First-principles data

Task: estimate the r2SCAN+rVV10 result for one HCl molecule in low-density amorphous SiO2 (closest guest–host pair H···O at 2.35 Å, in one cell's bottleneck, bounded by a ring of 10 Si plus 10 O and centred 2.72 Å from the nearest atom of the glass without the guest) (remark: not checked against measurements; the glass is a bond-switching model).
Answer: E_TS − E_gas for permeation (TS: highest point of the easiest path through the glass, gas: free-gas reference state) -0.13 eV, diffusion activation energy E_D (maximum along the most favourable pathway through the glass, measured from the most stable site) 0.27 eV and permeation-barrier zero-point correction ΔE_ZPE 0.04 eV

Q: What does r2SCAN+rVV10 give for one He atom in porous organosilicate glass (SiCOH) with two methyl groups to three Si (modelled as Si27C18O45H54) (at one cell's bottleneck, centred 2.62 Å from the nearest atom of the undisturbed glass, closest contact He to H 2.72 Å) (remark: not checked against measurements; the glass is a bond-switching model)?
A: The E_TS − E_gas for permeation (TS: highest point of the easiest path through the glass, gas: free-gas reference state) is -0.02 eV, the diffusion activation energy E_D (maximum along the most favourable pathway through the glass, measured from the most stable site) is 0.01 eV and the permeation-barrier zero-point correction ΔE_ZPE is 0.01 eV.